Simulation summary

## interstitial B at the metastable form of the coincidence interface of Al-terminated θ-CuAl2(001) with N-terminated WC-type TaN(0001), one solute atom per 1.08 nm², with TaN strained 0.1% and -3.7% to fit a 3:15 surface-cell match at 15° rotation
DFT-r2SCAN results
remark: not checked against measurements; an idealized interface, with no sites tried inside the TaN; the clean interface may be only metastable; a lower structure may exist; the fracture surfaces are metastable; the conductor would break within itself first
bulk-to-free-surface segregation energy of an interstitial solute, bulk CuAl2 to CuAl2 fracture surface (negative ⇒ segregation favoured): -0.69 eV